{"formula": "gas-phase reaction SeH2 + H2O → SeH(OH) + H2", "xc": "ωB97M(2)//PBE0-D3(BJ)", "remark": "not checked against measurements; the barrier from the reactants' complex may be much higher", "enthalpy of activation, ΔH‡, at T = 298 K for a single step, with separated reactants as the zero of enthalpy [kJ/mol]": 373.8}
{"formula": "the gas-phase reaction TiEt4 + H2S → TiEt3(SH) + C2H6", "xc": "CCSD(T)//PBE0-D3(BJ)", "remark": "not checked against measurements; the barrier from the reactants' complex may be much higher", "enthalpy of activation, ΔH‡, at T = 298 K for a single step, with separated reactants as the zero of enthalpy [kJ/mol]": 25.3}
{"formula": "gas-phase reaction As(NEt2)3 + H2O → As(NEt2)2(OH) + HNEt2", "xc": "ωB97M(2)//PBE0-D3(BJ)", "remark": "not checked against measurements; the barrier from the reactants' complex may be much higher", "enthalpy of activation, ΔH‡, at T = 298 K for a single step, with separated reactants as the zero of enthalpy [kJ/mol]": 69.1}
{"formula": "gas-phase reaction SiH(NMe2)3 + HF → SiHF(NMe2)2 + HNMe2", "xc": "ωB97M(2)//PBE0-D3(BJ)", "remark": "not checked against measurements; the barrier from the reactants' complex may be much higher", "enthalpy of activation, ΔH‡, at T = 298 K for a single step, with separated reactants as the zero of enthalpy [kJ/mol]": 4.0}
{"formula": "the gas-phase silylation AlF3 + SiH2Cl2 → Al(SiHCl2)F2 + HF", "xc": "PW6B95-D3(BJ)//ωB97X-D3(BJ)", "remark": "not checked against measurements; the saddle lies below the separated products", "Δ‡H at 298 K (singlet PES, referenced to separated reactants) [kJ/mol]": 159.0}
{"formula": "the gas-phase oxidative addition RhCp + H2O → RhHCp(OH)", "xc": "PW6B95-D3(BJ)//ωB97X-D3(BJ)", "remark": "the same calculation in ωB97M-V missed its lab check on activation energies", "Δ‡H at 298 K (singlet PES, referenced to separated reactants) [kJ/mol]": 33.2}
{"formula": "reaction of SiHCl3 with CH3OH to form SiCl3OCH3 and H2 in the gas phase", "xc": "PBE0-D3(BJ)//ωB97X-D3(BJ)", "remark": "the same calculation in ωB97M-V missed its lab check on activation energies", "Δ‡H at 298 K (singlet PES, referenced to separated reactants) [kJ/mol]": 107.1}
{"formula": "gas-phase reaction SnMe3(OiPr) → SnMe3(OH) + propene", "xc": "CCSD(T)//PBE0-D3(BJ)", "remark": "not checked against measurements", "single-step barrier height in enthalpy at 298 K [kJ/mol]": 257.4}
{"formula": "the gas-phase reaction Ti(N(CH3)2)4 + cyclo[CH2SiH2CH2SiH2] → Ti(CH2SiH2CH2SiH2N(CH3)2)(N(CH3)2)3", "case": "second reactant: a molecular model of a carbosilane ring of two Si; surface modeled: a low-k organosilicate", "xc": "r2SCAN-D4//ωB97X-D3(BJ)", "remark": "not checked against measurements; another of the model's groups binds in the highest saddle, which may lie too low", "Δ‡H at 298 K (singlet PES, referenced to separated reactants) [kJ/mol]": 65.5}
{"formula": "gas-phase reaction HfCpCl3 + Si(NH2)(OSiH3)3 → Hf(NH2)Cl3 + Si(OSiH3)3(cyclo[CHCHCHCHCH])", "case": "second reactant: a molecular model of an amino group on oxide; surface modeled: silicon oxynitride", "xc": "r2SCAN-D4//ωB97X-D3(BJ)", "remark": "not checked against measurements; the saddle lies below the separated products; another of the model's groups binds in the highest saddle, which may lie too low", "Δ‡H at 298 K (singlet PES, referenced to separated reactants) [kJ/mol]": 96.0}
{"formula": "gas-phase reaction SiCl3OC(CH3)(CHC(CH3)(O)) → CH3CCC(CH3)O + SiCl3OH", "xc": "optB88-vdW//PBE0-D3(BJ)", "remark": "the same calculation in ωB97M-V missed its lab check on main-group barriers", "activation enthalpy of an individual reaction step at 298 K [kJ/mol]": 283.5}
{"formula": "gas-phase reaction WCl5 + HF → WFCl4 + HCl", "xc": "ωB97M(2)//PBE0-D3(BJ)", "remark": "not checked against measurements; spin-orbit coupling is treated only roughly; the barrier from the reactants' complex may be much higher", "enthalpy of activation, ΔH‡, at T = 298 K for a single step, with separated reactants as the zero of enthalpy [kJ/mol]": 12.3}
{"formula": "the gas-phase protolysis TiI4 + (CH3)2NNH2 → Ti(CH3N(CH3)NH)I3 + HI", "xc": "ωB97M-V//ωB97X-D3(BJ)", "remark": "this method missed its lab check on activation energies", "Δ‡H at 298 K (singlet PES, referenced to separated reactants) [kJ/mol]": -8.3}
{"formula": "gas-phase reaction Zn(OiPr)2 + H2O → Zn(OH)(OiPr) + iPrOH", "xc": "PBE0-D3(BJ)", "remark": "not checked against measurements; the saddle lies below the separated products; the reactants first form a complex; the barrier from the reactants' complex may be much higher", "enthalpy of activation, ΔH‡, at T = 298 K for a single step, with separated reactants as the zero of enthalpy [kJ/mol]": -27.0, "entropic term ΔS‡ of the one-step barrier at 298 K and 1 bar, measured from separated reactants [J/(mol K)]": -158}
{"formula": "gas-phase reaction Ru(EtCp)Me(CO)2 + NH3 → RuMe(NH2)(CO)2 + EtCpH", "xc": "PBE0-D3(BJ)", "remark": "not checked against measurements; the saddle lies below the separated products; the barrier from the reactants' complex may be much higher", "enthalpy of activation, ΔH‡, at T = 298 K for a single step, with separated reactants as the zero of enthalpy [kJ/mol]": 146.8, "entropic term ΔS‡ of the one-step barrier at 298 K and 1 bar, measured from separated reactants [J/(mol K)]": -154}
{"formula": "the gas-phase reaction SiCl3(NEt2) → SiHCl3 + EtN=CHMe", "xc": "ωB97M(2)//PBE0-D3(BJ)", "remark": "not checked against measurements", "single-step barrier height in enthalpy at 298 K [kJ/mol]": 291.7}
{"formula": "ligand-exchange pathway from Rh(CH2CHCH2)3 + Al(CH3)3 to Rh(CH2CHCH2)2(CH3) + Al(CH2CHCH2)(CH3)2 in the gas phase", "xc": "PBE0-D3(BJ)//ωB97X-D3(BJ)", "remark": "not checked against measurements; the saddle lies below the separated products; part of the path wasn't followed, so the barrier may be higher; a lower saddle may exist", "Δ‡H at 298 K (singlet PES, referenced to separated reactants) [kJ/mol]": 50.6}
{"formula": "gas-phase reaction Zr(vinyl)(NMe2)3 → ZrH(NMe2)3 + C2H2", "xc": "ωB97M-V//PBE0-D3(BJ)", "remark": "not checked against measurements", "single-step barrier height in enthalpy at 298 K [kJ/mol]": 185.2, "Δ‡G (one step, 298 K, 1 bar) [kJ/mol]": 188, "Δ‡G (one step, 500 K, 1 bar) [kJ/mol]": 188, "Δ‡G (one step, 700 K, 1 bar) [kJ/mol]": 188}
{"formula": "gas-phase reaction Bi(OiPr)3 → Bi(OH)(OiPr)2 + propene", "xc": "PBE0-D3(BJ)", "remark": "not checked against measurements", "single-step barrier height in enthalpy at 298 K [kJ/mol]": 239.3, "Δ‡S (one step, 298 K, 1 bar) [J/(mol K)]": 17}
{"formula": "the gas-phase reaction SiCl(CH3)3 + cyclo[OSiH2OSiH2OSiH2] → Si(CH3)3(OSiH2OSiH2OSiH2Cl)", "case": "second reactant: a molecular model of a siloxane ring of three Si; surface modeled: silica", "xc": "r2SCAN-D4//ωB97X-D3(BJ)", "remark": "not checked against measurements; part of the path wasn't followed, so the barrier may be higher", "Δ‡H at 298 K (singlet PES, referenced to separated reactants) [kJ/mol]": 143.6}
{"formula": "gas-phase reaction PH2(NiPr2) → PH + HNiPr2", "xc": "ωB97M-V//PBE0-D3(BJ)", "remark": "not checked against measurements; the products need a change of spin", "single-step barrier height in enthalpy at 298 K [kJ/mol]": 215.0, "Δ‡G (one step, 298 K, 1 bar) [kJ/mol]": 216, "Δ‡G (one step, 500 K, 1 bar) [kJ/mol]": 215, "Δ‡G (one step, 700 K, 1 bar) [kJ/mol]": 215}
{"formula": "gas-phase reaction Ir(Me-amd)(CO)2 + NH3 → Ir(NH2)(CO)2 + HMe-amd", "case": "Me-amd: N,N'-dimethylacetamidinato", "xc": "r2SCAN-D4//PBE0-D3(BJ)", "remark": "not checked against measurements; the saddle lies below the separated products; the reactants first form a complex; the barrier from the reactants' complex may be much higher", "enthalpy of activation, ΔH‡, at T = 298 K for a single step, with separated reactants as the zero of enthalpy [kJ/mol]": -27.8}
{"formula": "gas-phase reaction TeH(NEt2) → Te + HNEt2", "xc": "ωB97M-V//PBE0-D3(BJ)", "remark": "not checked against measurements; the products need a change of spin", "single-step barrier height in enthalpy at 298 K [kJ/mol]": 137.5, "Δ‡G (one step, 298 K, 1 bar) [kJ/mol]": 139, "Δ‡G (one step, 500 K, 1 bar) [kJ/mol]": 140, "Δ‡G (one step, 700 K, 1 bar) [kJ/mol]": 142}
{"formula": "reaction of MoF6 with HCl to form MoClF5 and HF in the gas phase", "xc": "ωB97M-V//ωB97X-D3(BJ)", "remark": "this method missed its lab check on activation energies; part of the path wasn't followed, so the barrier may be higher", "Δ‡H at 298 K (singlet PES, referenced to separated reactants) [kJ/mol]": 91.6}
{"formula": "gas-phase ligand exchange Pt(MeCp)(CH3)3 + BH3 → PtH(MeCp)(CH3)2 + BH2CH3", "xc": "PW6B95-D3(BJ)//ωB97X-D3(BJ)", "remark": "not checked against measurements", "Δ‡H at 298 K (singlet PES, referenced to separated reactants) [kJ/mol]": 53.2}
{"formula": "gas-phase reaction Ga(OtBu)3 + NH3 → Ga(NH2)(OtBu)2 + tBuOH", "xc": "ωB97M(2)//PBE0-D3(BJ)", "remark": "not checked against measurements; the saddle lies below the separated products; the reactants first form a complex; the barrier from the reactants' complex may be much higher", "enthalpy of activation, ΔH‡, at T = 298 K for a single step, with separated reactants as the zero of enthalpy [kJ/mol]": -18.3}
{"formula": "gas-phase reaction SbH2(NEt2) → SbH2(NHEt) + C2H4", "xc": "ωB97M(2)//PBE0-D3(BJ)", "remark": "not checked against measurements", "single-step barrier height in enthalpy at 298 K [kJ/mol]": 260.0}
{"formula": "abstraction reaction SiCl4 + H → SiCl3 + HCl in the gas phase", "xc": "ωB97M-V//ωB97X-D3(BJ)", "remark": "this method missed its lab check on activation energies", "298 K activation enthalpy for the doublet channel measured from the separated-reactant asymptote [kJ/mol]": 83.4}
{"formula": "the gas-phase reaction IrHF5 → IrF4 + HF", "xc": "ωB97M-V//PBE0-D3(BJ)", "remark": "not checked against measurements; a lower saddle may have been missed", "single-step barrier height in enthalpy at 298 K [kJ/mol]": 66.8, "Δ‡G (one step, 298 K, 1 bar) [kJ/mol]": 63, "Δ‡G (one step, 500 K, 1 bar) [kJ/mol]": 61, "Δ‡G (one step, 700 K, 1 bar) [kJ/mol]": 58}
{"formula": "gas-phase reaction In(iPr)Cl2 → InHCl2 + propene", "xc": "ωB97M-V//PBE0-D3(BJ)", "remark": "not checked against measurements", "single-step barrier height in enthalpy at 298 K [kJ/mol]": 203.9, "Δ‡G (one step, 298 K, 1 bar) [kJ/mol]": 206, "Δ‡G (one step, 500 K, 1 bar) [kJ/mol]": 208, "Δ‡G (one step, 700 K, 1 bar) [kJ/mol]": 208}
{"formula": "reaction of TiBr4 with HI to form TiBr3I and HBr in the gas phase", "xc": "PW6B95-D3(BJ)//ωB97X-D3(BJ)", "remark": "the same calculation in ωB97M-V missed its lab check on activation energies", "Δ‡H at 298 K (singlet PES, referenced to separated reactants) [kJ/mol]": 54.6}
{"formula": "reaction AlH(CH3)2(g) + Si2H6(g) → Al(SiH3)(CH3)2(g) + SiH4(g)", "xc": "PW6B95-D3(BJ)//ωB97X-D3(BJ)", "remark": "not checked against measurements", "Δ‡H at 298 K (singlet PES, referenced to separated reactants) [kJ/mol]": 49.8}